Formula, Case, Method, Remark, Total magnetic moment per atom [μB per atom]
Ta4Rh5, "(100) film, about 8 Å thick ({110} on the underlying cubic axes), with Co for the outermost Rh", HSE06 hybrid DFT, doubtful, 0.3